a-SiO2 (4.1 OH/nm²), reaction O-H* + Ru(tmm)(CO)3 → O-Ru(CO)3(tmm·H)* (Ru(tmm)(CO)3 = tricarbonyl(trimethylenemethane)ruthenium) at a full inhibitor layer of butyl(dimethylamino)dimethylsilane (bound by SiMe2(nBu)(NMe2) + H* → SiC6H15* + C2H7N; 2.1 per nm²), at a gas pressure of 10 Pa, in a 1.45 nm² simulation cell | transition-state theory on r2SCAN+rVV10 (remark: not checked against measurements; from a constrained structure, not a true saddle; one patch of a glass that a learned potential made; the product can fall back, so it assumes a further step that takes 1 s; the slab has a lower form; with estimated vibrations) | log10 of the net rate per site in s⁻¹, ignoring competing reactions (150 °C): -17.5 | log10 of the net rate per site in s⁻¹, ignoring competing reactions (250 °C): -16.9 | log10 of the net rate per site in s⁻¹, ignoring competing reactions (350 °C): -16.5